Computed values

Formula  Space group  System  Method  Remark  r2SCAN H$_2$O* dissociation barrier [eV]  r2SCAN E$_{act}$ for surface dissociation of H$_2$O (gas-phase initial state) [eV]  Energy of dissociatively adsorbed H$_2$O with adjacent fragments, using the r²SCAN functional [eV]  Energy of the H$_2$O dissociation transition state with the r2SCAN functional [eV]
WCo3  P-6m2  (0001) surface  r²SCAN  on the first side of (0001), next to Co  0.75  0.26  -1.54  0.256